First-principles data

Crystal  Symmetry  Functional  εs
La2 O12 W3  C2/c  r2SCAN  11.0
In4P6N12S  Cm  r2SCAN  14.2
BaAu2(SO4)4  C2/m  r2SCAN  5.5
O8 Sr2 Zr3  C2/m  r2SCAN  15.9
half-Heusler TiIrAs  -  r2SCAN  24.2
F6 Ga1 Pd1  P1̄  r²SCAN and HSE06  6.2
Ga2 Se6 Zn3  R3  r2SCAN  9.7
Ag2 Ge1 Mg1 S4  I4̄  r2SCAN  8.2
Ba1 O8 P2 V1  C2/m  r²SCAN+U and HSE06  11.9
Ag1 F6 Fe1 Ni1  P3̄1c  r²SCAN+U and HSE06  6.1
Cu3 Nb1 S3 Se1  R3m  r2SCAN  6.7
O4 Pr4 Se3  Amm2  r2SCAN  20.6
Ag1 Se2 Tm1  P2₁2₁2₁  r2SCAN  16.4
Ir2Se3  R-3c  r2SCAN  20.7
Cu4 Te4 Zr1  I4̄2m  r²SCAN and r²SCAN+rVV10  10.9
Ca1 In2 O6 Sn1  R3  r2SCAN  11.3